{"formula": "Au5In5Sn2Bi3", "sg": "R3m, No. 160", "xc": "PBEsol", "compression modulus [GPa]": 72}
{"formula": "PbCd3Se2Te2", "sg": "Amm2, No. 38", "xc": "PET-OMat-S (machine-learned potential)", "compression modulus [GPa]": 32}
{"formula": "CsPdTe", "sg": "C2/m, No. 12", "xc": "PBEsol", "compression modulus [GPa]": 14}
{"formula": "Ga4TaNb3O16", "sg": "C2", "xc": "MACE-MPA-0 (machine-learned potential)", "compression modulus [GPa]": 178}
{"formula": "Nb4W3C3N4", "sg": "P3m1, No. 156", "xc": "PBEsol", "compression modulus [GPa]": 356}
{"formula": "IrRuRh3Pt2", "sg": "Cm", "xc": "PBEsol", "compression modulus [GPa]": 314}
{"formula": "PbFe2SnO6", "sg": "Pmn21, No. 31", "xc": "SevenNet-l3i5 (machine-learned potential)", "remark": "not the ground state", "compression modulus [GPa]": 146}
{"formula": "Sr4Cd2BiSb3", "sg": "Cm, No. 8", "xc": "MACE-MPA-0 (machine-learned potential)", "compression modulus [GPa]": 27}
{"formula": "SrAs2S4", "sg": "P1, No. 1", "xc": "PBEsol", "compression modulus [GPa]": 22}
{"formula": "Ag6SiGeTe8", "sg": "Pm, No. 6", "xc": "PET-OMAD-S (machine-learned potential)", "compression modulus [GPa]": 46}
{"formula": "Pd3PtNi6", "sg": "Pm, No. 6", "xc": "MACE-MPA-0 (machine-learned potential)", "compression modulus [GPa]": 188}
{"formula": "Cd4SeTe3", "sg": "Amm2, No. 38", "xc": "PET-OMAD-S (machine-learned potential)", "compression modulus [GPa]": 43}